{"compound": "a free-standing (011) film of 8 cation layers cut from monoclinic (P21/c) Hf0.5Zr0.5O2", "system": "Hf and Zr in alternate planes, with 3 HCl taken up on each face per 38 Å² cell", "method": "r2SCAN+rVV10", "remark": "not checked against measurements; some molecules are loosely bound and turn easily; sensitive to the arrangement of H", "mean bond length of Cl bound to 1 cation (at the face with the higher vacuum level) [Å]": 2.41, "mean Bader charge of Cl bound to 1 cation (at the face with the higher vacuum level) [e]": -0.64, "mean Bader charge of ClH bound to no cations (at the face with the higher vacuum level) [e]": -0.02, "⟨dM–O⟩ for μ_3-O at the higher-E_vac surface [angstrom]": 2.08, "mean Bader charge qB of oxygen with 3 cation neighbours at the face where the vacuum level is higher [e]": -1.30, "mean bond length of OH with 2 nearest-neighbour cations at the face of higher vacuum energy [angstrom]": 2.11}